Si substituting for Al (next to 1 Cu and 3 Pt) in PtCu2Al6 in P-3m1, No. 164 (4.17% Si substitution) was studied in PBEsol, where its density of states within about 0.4 eV of the Fermi level equals 0.303 states/eV per atom. Ti substituting for W (site 1 of 3) in TaW3GeSi7 in Cm, No. 8 (11.1% Ti substitution) was studied in PBE, where its density of states within about 0.4 eV of the Fermi level equals 0.244 states/eV per atom. Pb2PF in R-3m was studied in PBE, where its density of states within about 0.4 eV of the Fermi level equals 0.062 states/eV per atom. YTi2Ga4 in I4/mmm, No. 139 was studied in WC, where its density of states within about 0.4 eV of the Fermi level equals 0.804 states/eV per atom. Within optB88-vdW, O substituting for N (next to 2 Nb and 4 Ta) in ordered Ta0.5Nb0.5N in Pmm2, No. 25 (6.25% O substitution) is found to have a density of states within about 0.4 eV of the Fermi level of 0.081 states/eV per atom. Bi substituting for Te in PtSTe in P-3m1 (1 in 8) was studied in r²SCAN+D3(BJ), where its density of states within about 0.4 eV of the Fermi level equals 0.402 states/eV per atom. Within revPBE, CSi7 in Pm is found to have a density of states within about 0.4 eV of the Fermi level of 0.048 states/eV per atom. Within r2SCAN, L10 PdAu (remark: doubtful) is found to have a density of states within about 0.4 eV of the Fermi level of 0.665 states/eV per atom. Within r2SCAN, a neutral Ti monovacancy in TiNbCo4 in F-43m, No. 216 (supercell of 24 atoms) is found to have a density of states within about 0.4 eV of the Fermi level of 1.328 states/eV per atom. Hf substituting for Ta in TaWN2 in Pmm2, No. 25 (1 of 8 replaced) was studied in r2SCAN, where its density of states within about 0.4 eV of the Fermi level equals 0.351 states/eV per atom. SrGaAl2Si in P-3m1 was studied in PW91, where its density of states within about 0.4 eV of the Fermi level equals 0.320 states/eV per atom. Ti2TaPd3Ge3 in Amm2, No. 38 was studied in r2SCAN, where its density of states within about 0.4 eV of the Fermi level equals 0.537 states/eV per atom. A neutral Rh monovacancy in RhPt in R-3m, No. 166 (supercell of 32 atoms) was studied in PBEsol, where its density of states within about 0.4 eV of the Fermi level equals 1.552 states/eV per atom. Within LDA, Hf substituting for Zr in ZrWC in P3m1, No. 156 (1 of 9 replaced) is found to have a density of states within about 0.4 eV of the Fermi level of 0.584 states/eV per atom. ordered Hf0.5Ti0.5Si2 in P21/m, No. 11 was studied in vdW-DF-cx, where its density of states within about 0.4 eV of the Fermi level equals 0.264 states/eV per atom. Within PBEsol, Se substituting for N in HfTaN2 in P-6m2, No. 187 (1 of 18 replaced) is found to have a density of states within about 0.4 eV of the Fermi level of 0.332 states/eV per atom. Sb substituting for Nb in niobium(II) oxide in Pm-3m, No. 221 (16.7% Sb substitution) was studied in LAK, where its density of states within about 0.4 eV of the Fermi level equals 0.298 states/eV per atom. Within r²SCAN+rVV10, Ti2TaNbRu4 in R-3m, No. 166 is found to have a density of states within about 0.4 eV of the Fermi level of 1.064 states/eV per atom. HfMoSe3Te in P3m1, No. 156 was studied in PBE, where its density of states within about 0.4 eV of the Fermi level equals 0.372 states/eV per atom. Al substituting for Si in Si4Ge3C in P-43m, No. 215 (25% Al substitution) was studied in PBE, where its density of states within about 0.4 eV of the Fermi level equals 0.281 states/eV per atom. Bi substituting for Ge in GeFe2O4 in I41/amd, No. 141 (1 of 4 replaced) was studied in PBEsol, where its density of states within about 0.4 eV of the Fermi level equals 0.432 states/eV per atom, its spin polarisation near the Fermi level equals -85.91 %, its net spin moment of the cell equals 33 μB and its largest spin moment on one atom equals 3.632 μB. ordered Sn0.25Si0.25Ge0.5 in R3m, No. 160 was studied in PBE, where its density of states within about 0.4 eV of the Fermi level equals 0.071 states/eV per atom. TiMoS4 in P-6m2 was studied in GFN1-xTB (tight binding) (remark: doubtful: it relaxed to a cell whose proportions differ from the given one's by over 8%), where its density of states within about 0.4 eV of the Fermi level equals 0.438 states/eV per atom. Within LDA, scandium diboride in Cmmm, No. 65 is found to have a density of states within about 0.4 eV of the Fermi level of 0.298 states/eV per atom. Within optB88-vdW, Ru2Al3 in I4/mmm, No. 139 is found to have a density of states within about 0.4 eV of the Fermi level of 0.314 states/eV per atom. Within PBE, rock-salt LaSb in Fm-3m is found to have a density of states within about 0.4 eV of the Fermi level of 0.170 states/eV per atom. Ge substituting for N in In4NPAs2 in P1 (1 in 4) was studied in LDA (remark: doubtful: the average over energy may be far from the value at the Fermi level itself, and can even change the other way), where its density of states within about 0.4 eV of the Fermi level equals 0.163 states/eV per atom. Pb substituting for Sb in A15 Ta3Sb (1 of 8 replaced) was studied in PBEsol, where its density of states within about 0.4 eV of the Fermi level equals 0.517 states/eV per atom. A neutral O interstitial in ScTaInC in P-6m2 (32-atom cell) was studied in PBEsol, where its density of states within about 0.4 eV of the Fermi level equals 0.331 states/eV per atom. Within PBE, vanadium substituting for Ti in anti-CdI2-type dititanium monoxide (5.56% V substitution) is found to have a density of states within about 0.4 eV of the Fermi level of 0.457 states/eV per atom. Sn substituting for Nb (next to 3 C and 3 N) in Hf4Nb2CN5 in P3m1, No. 156 (25% Sn substitution) was studied in r2SCAN, where its density of states within about 0.4 eV of the Fermi level equals 0.265 states/eV per atom. Within r2SCAN, Cu substituting for Ni in CoNiSi4 in P4/mmm, No. 123 (1 of 4 replaced) is found to have a density of states within about 0.4 eV of the Fermi level of 0.160 states/eV per atom.